At the r2SCAN+SOC level, NaLaIn2Cl6 [R3, #146] shows a volume per atom of 31.8 Å^3/atom.